At the DFT (LDA) level, marcasite-type RhN2 (-0.8% axial strain in the [010] direction) shows a density of states within about 0.2 eV of the Fermi level of 0.547 states/eV per atom.

According to GFN1-xTB (tight binding), Pt2S3 [R-3m, No. 166] has a density of states within about 0.2 eV of the Fermi level of 0.261 states/eV per atom.

At the DFT-r2SCAN level, InCuNi4 [F-43m, No. 216] shows a density of states within about 0.2 eV of the Fermi level of 0.909 states/eV per atom, a shear modulus (Hill average) of 57.86 GPa, a Young's modulus (Hill average) of 156.5 GPa, an elastic constant C11 of 242.8 GPa, an elastic constant C12 of 143.2 GPa and an elastic constant C44 of 63.95 GPa.

At the DFT-r2SCAN level, Hf5ZrZn2O2 [Amm2] (at 16 GPa) shows a density of states within about 0.2 eV of the Fermi level of 0.555 states/eV per atom.

At the TPSS level, Nb3CrAl2B2 [P3m1] shows a density of states within about 0.2 eV of the Fermi level of 0.474 states/eV per atom.

At the rMS-RPBEl level, CaAu4Bi4 [I4/m] shows a density of states within about 0.2 eV of the Fermi level of 0.368 states/eV per atom.

According to DFT-HSE06, MoW5Nb [Fmm2, No. 42] (ε_biax = +1.5% in the (001) plane) has a density of states within about 0.2 eV of the Fermi level of 0.331 states/eV per atom, an energy relative to the unstrained cell of 11.10 meV/atom and a mean in-plane stress, positive in tension of 7.250 GPa.

According to r2SCAN+SOC, LaZn4Ga2 [Cmmm] has a density of states within about 0.2 eV of the Fermi level of 0.306 states/eV per atom.